Simulation summary

With harmonic transition-state theory on r2SCAN+rVV10//rev-vdW-DF2, we obtain for HCl(ads) → Cl(ads) + H(ads) on Ir(111) with 6.8 Cl atoms per nm² preadsorbed (1.03 nm² surface supercell) (remark: the same calculation in rev-vdW-DF2 missed its lab check on clean surfaces' barriers) a log10(k_rev/s⁻¹) at 300 °C, per site at unit coverages of 5.3.
Calculations on a Zn atom (bonded to 4 O; 3.91 Å from the defect) at an O vacancy holding two H (charge 0; as two H on metals; the missing O was bonded to 1 Ga and 3 Zn; nearest metals Zn at 1.7 Å, Zn at 1.9 Å, Zn at 2.5 Å, Ga at 3.1 Å and In at 3.4 Å) in amorphous InGaZnO4 with LAK on r2SCAN geometries (remark: such values missed their lab check; a learned potential made the glass) yield a ⁶⁷Zn C_Q of -12.6 MHz.
Calculations on Ta(NtBu)(NEt2)3 adsorbed on fluorinated α-Al2O3(0001), with 15.3 bridging F per nm² (molecularly adsorbed at 0.73 per nm²) with r2SCAN+rVV10 yield a closest-contact distance between adsorbate H and surface Al atoms not bonded to each other of 3.05 Å and a largest Ta-N bond length change upon adsorption of -0.012 Å.
With r2SCAN-D4//PBE0-D3(BJ), we obtain for the gas-phase reaction AlCl2(O2CH) → AlCl2 + O2CH (remark: not checked against measurements) a bond strength as the dissociation enthalpy at T = 298 K of 521.7 kJ mol⁻¹.
With rev-vdW-DF2, we obtain for Sn6 cluster adsorbed on monolayer WSe2 (before reaction with the surface) (remark: the same calculation in r2SCAN+rVV10 missed its lab check; the flat form isn't level) an energy of the heaped or upright form less the flat-lying form of -0.96 eV.
Calculations on gaseous Me2CO (name: acetone) with binary-encounter-Bethe (BEB) theory on Hartree-Fock orbitals with an ωB97M-V threshold (remark: not checked against measurements) yield a total cross section for ionization by electron impact at 70 eV of 8.49 Å², a total cross section for ionization by electron impact at 100 eV of 8.50 Å², a total cross section for ionization by electron impact at 200 eV of 6.98 Å², a total cross section for ionization by electron impact at 500 eV of 4.20 Å² and a total cross section for ionization by electron impact at 1000 eV of 2.57 Å².
Calculations on atomic N on the Al-terminated θ-CuAl2(001) surface (1.4 nitrogen atoms per square nanometre, energetically most favourable site) with BEEF-vdW on rescaled rev-vdW-DF2 geometries (remark: the same calculation in rev-vdW-DF2 missed its lab check on pure metals) yield an energy change on dissociating gaseous NH3 into one N adatom and 3/2 H2(g) (negative if energy is released) of -0.50 eV.
Calculations on Zr–N bond breaking by HF2⁻(aq) in the Zr(OH)3-NHZr(OH)3 cluster model of an oxidized Zr nitride surface (3 additional explicit water molecules, 1 M etchant, pathway in which the metal first binds the incoming group) with ωB97M-V/C-PCM//B3LYP-D4 (remark: this method missed its lab check; includes the metal's uptake of water; the metal may hold too few waters; forms with a further bridge, which can be much lower, were left out) yield a ΔG(separated reactants → reactant complex) at 25 °C of -123.4 kJ mol⁻¹, an activation free energy from the separated reactants to the first transition state (Zr–F bond formation) at 25 °C of -121.0 kJ mol⁻¹, a ΔG of the first intermediate (bond unbroken, new non-aqua ligand on the metal) vs. separated reactants at 25 °C of -205.5 kJ mol⁻¹, a free energy of the second transition state (formation of the Zr–F bond) relative to the isolated reactants at 25 °C of -183.1 kJ mol⁻¹, a ΔG(separated reactants → Int2) at 25 °C, with the bond still intact and a new ligand other than water on the metal of -284.5 kJ mol⁻¹ and a ΔGPC relative to isolated reactants (T = 25 °C) of -255.8 kJ mol⁻¹.
Calculations on the reaction CH3C(CH)CH2* + O* → CH3C(CH)CH* + OH* on the Mo(110) surface with rev-vdW-DF2 (remark: this method missed its lab check) yield a ΔE‡ from the separately adsorbed reactants of 1.28 eV.
With LAK on r2SCAN geometries, we obtain for a Zn atom (bonded to 4 O; 3.73 Å from the defect) at an O vacancy (charge 0; the missing O was bonded to 2 In, 1 Ga and 1 Zn; nearest metals Zn at 1.7 Å, Ga at 1.7 Å, In at 2.6 Å, In at 3.0 Å and In at 3.7 Å) in amorphous multicomponent oxide with In, Ga and Zn cations in a mole ratio of 3:2:1 (remark: such values missed their lab check; a learned potential made the glass) a ⁶⁷Zn C_Q of 35.7 MHz.
With PBE0-D3(BJ)//ωB97X-D3(BJ), we obtain for the appearance of F⁺ from gaseous TaF3(NH2) under electron impact (co-products: TaF2(NH2) + 2 e⁻) (remark: not checked against measurements) a thermochemical threshold at 0 K of 23.22 eV.
With r2SCAN+rVV10, we obtain for Ge,Ti-codoped polar orthorhombic ZrO2 (Pca2₁) with 3.12% Ge and 3.12% Ti on the cation sites (cell and ions relaxed to zero stress, single Zr30GeTiO64 SQS cell, single-domain state, 1 along the long axis, 3 along P measured from the fluorite phase) (remark: not checked against measurements) an elastic stiffness constant C44 of 80 GPa, an elastic stiffness constant C55 of 71 GPa and an elastic stiffness constant C66 of 110 GPa.
With LDA on r2SCAN+rVV10 geometries, we obtain for a free-standing (112) slab of tetragonal (P42/nmc) HfO2 with 8 cation layers (Miller indices referred to a 3.6 × 3.6 × 5.2 Å cell, under -1.5% biaxial strain, clean surfaces) (remark: not checked against measurements) a bulk energy change from the unstrained monoclinic (P21/c) phase to the parent crystal at the slab's strain of 114.7 meV per cation.
Calculations on a vacancy of Hf in HfSiO4 [I41/amd] (charge +1, spin 1/2, about C1 symmetry, nucleus: Hf with 8 O at 2.09 to 2.28 Å, 4.56 Å from the atom with the most spin) with r2SCAN on HSE06 geometries (remark: the state is in doubt; the isotropic part lacks core polarization) yield an isotropic hyperfine coupling constant of ¹⁷⁷Hf of -1.25 MHz and a ¹⁷⁷Hf anisotropic hyperfine parameter b (A∥ = a + 2b) of 0.07 MHz.
With rev-vdW-DF2 on r2SCAN+rVV10 geometries, we obtain for the reaction Si-CH3 + H2O → Si-OH + CH4 of one molecule with one Si-CH3 bond in organosilicate glass (SiCOH) with one methyl group to three Si (modelled as Si30C10O55H30) (at one 1.83 Å bond picked as typical, with the attacked Si bonded to O at 1.61, O at 1.63, O at 1.65 and C at 1.83 Å, and the leaving C to 3 H and 1 Si at angles of 110°, 111° and 112° to the bond) (remark: the same calculation in r2SCAN+rVV10 missed its lab check on reaction energies; the glass is a bond-switching model) a reaction energy ΔE (from the isolated molecule and bare glass, byproduct released as gas, negative if favorable) of -1.00 eV.
With HSE06-D3(BJ)//r2SCAN+rVV10, we obtain for the reaction Si-H* + Hf(MeCp)2Me(OMe) → Si-Hf(MeCp)2(OMe)* + CH4 (Hf(MeCp)2Me(OMe) = methoxo(methyl)bis(methylcyclopentadienyl)hafnium) on Si(100) (2×1) reconstructed surface with every dimer atom capped by one H (1.18 nm² surface unit cell) (remark: not checked against measurements) a reaction energy between isolated reactants and isolated products of -1.37 eV.